adsorbate-free Ir (111) facet, C atom (bonded to 2 H and 2 C; one of 5 alike) of intact adsorbed (1,5-cyclooctadiene)(ethylcyclopentadienyl)iridium, coverage 0.63 per nm² by RPBE ΔSCF on r2SCAN+rVV10 geometries (remark: its lab check passed, but had no case like this; partly dissociated, with a bond stretched by over 18%) → core-level C 1s binding energy (from the Fermi level, calibrated to one measured line) 284.10 eV